## LaPtAsO6 (P312), on the lattice of LaPtSbO6
HISS results
computed E<sub>g</sub>^dir: 4.904 eV

## ordered CdSe<sub>0.6</sub>Te<sub>0.4</sub> (Imm2, #44)
r2SCAN results
volume per atom: 31.2 Å3/atom

## MnIn (P6/mmm, #191)
r2SCAN results
computed energy gap: 0.00 eV

## Ba<sub>2</sub>C<sub>2</sub>Te (C2/m, #12)
MACE-MPA-0 (machine-learned potential) results
remark: doubtful: it relaxed to a cell whose proportions differ from the given one's by over 8%; without LO-TO splitting
highest optical phonon frequency at Γ: 1771 cm^-1

## MgNb<sub>2</sub>S<sub>6</sub> (C2/m, #12)
PBEsol results
electron effective mass m*: 0.98 m0

## HfNbAsP (P-6m2, #187)
MACE-MPA-0 (machine-learned potential) results
formation energy: -0.94 eV/atom

## V<sub>3</sub>Hg (Pm-3n, #223)
HSE06 results
net magnetization: 0.76 μB/atom

## MnIn<sub>2</sub>S<sub>2</sub>Se<sub>2</sub> (P1, #1)
SevenNet-l3i5 (machine-learned potential) results
formation energy: -0.56 eV/atom

## Pb<sub>2</sub>CaS<sub>3</sub> (P-3m1, #164)
PET-OMat-S (machine-learned potential) results
formation energy: -1.07 eV/atom

## Ca<sub>2</sub>Zn<sub>2</sub>S<sub>3</sub>Se (Pm, #6)
r2SCAN results
orientationally averaged effective hole mass (harmonic average): 0.608 m0

## GaAl<sub>5</sub>As<sub>6</sub> (C222, #21)
M08-HX results
computed energy gap: 3.96 eV

## Nb<sub>3</sub>Au (Cmmm, #65)
v2-sregTM results
DOS within ~0.2 eV of E<sub>F</sub>: 0.727 states/eV per atom
Fermi velocity averaged over the Fermi surface: 4.444 10⁵ m/s

## AcInSe<sub>2</sub> (R-3m, #166)
PBEsol results
computed E<sub>g</sub>^dir: 1.139 eV

## Cs3Ga3Sb2AsH3 (R3)
LAK results
formation energy: -0.47 eV/atom

## PtSbTe (Pmn21)
N12 results
computed energy gap: 0.00 eV

## AgGeP (R3m, #160)
B1WC results
volume per atom: 21.5 Å3/atom